Calculated properties

hafnium zinc carbide (Hf4ZnC2) in Cmcm by r²SCAN => D(E_F) with spin-orbit interaction 0.38 per eV per atom, atomization energy per atom with SOC 6.55 eV/atom
Ca2NiIrO6 in C2/m by r2SCAN+U => modulus of rigidity (G) 54.7 GPa, Young's modulus of elasticity 147 GPa, Poisson's ratio 0.34, volumetric mass density 6.21 g/cc, modulus of hydrostatic compression 153 GPa, universal elastic anisotropy index 0.83
K2NiF4-type K2MnF4 by r2SCAN+U => band gap pressure coefficient 27.6 meV/GPa, calculated bandgap volume deformation potential α_V -1.34 eV, calculated direct band gap deformation potential ∂E_g,dir/∂ln V -1.38 eV, relative change in magnetic moment per unit volumetric strain, (dM/M)/(dV/V) 0.05, modulus of hydrostatic compression 48.6 GPa
ZrRh5In2 in I4/mmm by r²SCAN => imaginary part of the dielectric constant due to interband transitions at 3 eV 18, imaginary part of the dielectric constant due to interband transitions at 5 eV 7.8